Q: What does LDA give for the (11-20) face of TiMgB<sub>4</sub> (P6/mmm) (film thickness 6.0 Å)?
A: The theoretical band gap is 0.00 eV.

Q: What does rSCAN give for Hf2SSe2Te (P3m1) (under +1.2% of biaxial strain in the (0001) plane (on the ordered crystal's own axes))?
A: The D(E) averaged from about 0.4 eV below to about 0.4 eV above E<sub>F</sub> is 0.133 states/eV per atom.